Calculated properties

When ZrAg3KSeS3 [R3m, #160] is calculated with r²SCAN (remark: doubtful: the cell and its end members may not have kept one structure), the excess enthalpy over a mechanical mixture of P-43m KAg3ZrSe4 and P-43m KAg3ZrS4 is -8.18 meV per atom.